Computed values

4H-SiC, V_{Si}-N_{C}, 4H structure, spin-1 center with net charge -1, h site of the C sublattice and k site of the Si sublattice, roughly Cs symmetry
functional: PBEsol on HSE06 geometries
remark: such values missed their lab check; not corrected for spin contamination
zero-field splitting D (spin-spin part only): 1700 MHz
size of the zero-field splitting E (spin-spin part only): 161 MHz